Simulation summary

ScGaN2 in R-3m, -2% uniaxial strain along [0001] | PBEsol | energy relative to the unstrained cell 5.146 meV/atom | uniaxial stress, positive in tension -7.756 GPa
Au<sub>4</sub>Br<sub>3</sub>IS<sub>4</sub> in P1 | rVV10 | volume 26.6 Å³/atom
Al<sub>3</sub>SbTe<sub>2</sub> in C2/m | HISS | computed band gap 0.00 eV
CuPt4 in Fmmm | LDA | density of states within about 0.4 eV of the Fermi level 1.290 states/eV per atom
ClF in P2<sub>1</sub>/c | r2SCAN+D3(BJ) | lattice constant b 3.780 Å | density 2.455 g/cm³ | mean distance to the nearest neighbour 1.662 Å | β of the conventional cell 104.8 °
Cd<sub>6</sub>STe<sub>5</sub> in P-3m1 | PBEsol | volume 25.7 Å³/atom
Co<sub>2</sub>Si<sub>2</sub>TaTi in Amm2 | r2SCAN+rVV10 | volume 12.9 Å³/atom
CsRbS<sub>2</sub> in Imm2 | PBEsol | lowest optical phonon at the zone centre (negative if imaginary) 57.47 cm⁻¹ | mean electronic relative permittivity 3.096 | long-wavelength refractive index (mean over directions) 1.759